Computed values

Task: estimate the DFT-HSE06 result for O_N–Nᵢ in aluminium nitride (minimum-energy configuration at every charge state) (remark: not checked against measurements).
Answer: formation energy change ΔE_form of the defect in charge state 0 for a -1.5% hydrostatic change in cell volume 187 meV, formation energy change ΔE_form of the defect in charge state 0 for a +1.5% hydrostatic change in cell volume -182 meV, strain-induced shift in formation energy under -2% in-plane biaxial strain on (001), charge state q = 0 158 meV, strain-induced shift in formation energy under +2% in-plane biaxial strain on (001), charge state q = 0 -263 meV, formation energy at -1% strain under [100] uniaxial stress relative to the unstrained crystal, charge state 0, energetically most favourable orientation 1 meV and formation energy at +1% strain under [100] uniaxial stress relative to the unstrained crystal, charge state 0, energetically most favourable orientation -52 meV

Task: estimate the DFT-HSE06 result for a V_Ge center in zincblende Si₀.₅Ge₀.₅ (F4̄3m, cubic) (chemically ordered alloy, most stable configuration at every charge state) (remark: the same atoms are lower as another defect; the spin is unsure; not checked against measurements).
Answer: formation energy change ΔE_form of the defect in charge state 0 for a -1.5% hydrostatic change in cell volume -218 meV, formation energy change ΔE_form of the defect in charge state 0 for a +1.5% hydrostatic change in cell volume 190 meV, formation energy shift for q = 0 under -2% in-plane biaxial strain on (001), energetically preferred orientation -914 meV, formation energy shift for q = 0 under +2% in-plane biaxial strain on (001), energetically preferred orientation 78 meV, formation energy at -1% strain under [110] uniaxial stress relative to the unstrained crystal, charge state 0, energetically most favourable orientation -205 meV and formation energy at +1% strain under [110] uniaxial stress relative to the unstrained crystal, charge state 0, energetically most favourable orientation 22 meV